MoN (Pnma), O migration by the interstitial mechanism, at rest O takes a site of N and pushes that atom out by PBEsol on rescaled r2SCAN geometries (remark: not checked against measurements; the lowest interstitial has a host atom off its site, which may take a high barrier to reach; in the undisturbed crystal it would dissolve less, bind to vacancies much more strongly and perhaps move faster; the small cell strains the saddle, raising its energy; one hop wasn't confirmed by a DFT saddle, so a barrier may be higher; a lower path may have been missed; reaching this path from the most stable site may cost more) -> [010] migration barrier ΔE$_{mig}$ without zero-point vibrational energy (ZPVE) 2.62 eV, diffusion barrier along [010] with r2SCAN zero-point correction 2.63 eV
dinickel silicide (Pnma, #62), B interstitial migration by r²SCAN (remark: not checked against measurements; reaching this path from the most stable site may cost more) -> [010] migration barrier ΔE$_{mig}$ without zero-point vibrational energy (ZPVE) 0.52 eV, energy barrier to diffusion along [010] with zero-point correction 0.49 eV